First-principles data

GeSiO4 (Cmmm), uniaxially strained by +1.2% along [001] | rigid-ion Morse (force field) | E(ε) − E(0) 1.592 meV/atom | σ_uniaxial (tensile > 0) 4.757 GPa
ε-TiH2 (I4/mmm), -0.8% biaxial strain in the (001) plane | PET-OMAD-S (machine-learned potential) | E(ε) − E(0) 0.000 meV/atom | average in-plane stress (tensile positive) 0.074 GPa
GaAlNP (P3m1), -3% biaxial strain in the (10-10) plane, other dimensions held | r2SCAN+rVV10 | E(ε) − E(0) 27.49 meV/atom | average in-plane stress (tensile positive) -10.19 GPa
In2AlGaO6 (Cm), +4.5% (100) biaxial strain | PET-OMat-S (machine-learned potential) | E(ε) − E(0) 21.84 meV/atom | average in-plane stress (tensile positive) 6.614 GPa
cubic boron monoarsenide, +3.38% [110]/[001] shear strain | CHGNet 0.3.0 (machine-learned potential) | E(ε) − E(0) 1.969 meV/atom | shearing stress 1.322 GPa
tungstic oxide (Pm-3m), -1.5% strain along [110], no Poisson relaxation | r2SCAN meta-GGA | E(ε) − E(0) 4.687 meV/atom | σ_uniaxial (tensile > 0) -6.732 GPa
ZrCo6Ge6 (P6/mmm), +4.5% shear strain between [0001] and [1-100] | PET-OMAD-S (machine-learned potential) | E(ε) − E(0) 6.340 meV/atom | shearing stress 3.522 GPa
GaAlP2 (R3m), -1.2% (0001) biaxial strain | GFN1-xTB (tight binding) | E(ε) − E(0) 3.059 meV/atom | average in-plane stress (tensile positive) -1.901 GPa